Simulation summary

Within PBEsol, LuGaPAs (Pmm2) is found to have a lattice constant a of 4.048 Å, a lattice constant b of 4.125 Å, a lattice constant c of 6.106 Å, a density of 5.710 g/cm³ and a mean distance to the nearest neighbour of 2.484 Å.
A sheet of Ge1 Se4 Sn1 (biaxial in-plane strain ε = +2.4%) was studied in HSE06, where its ionization potential equals 6.4 eV.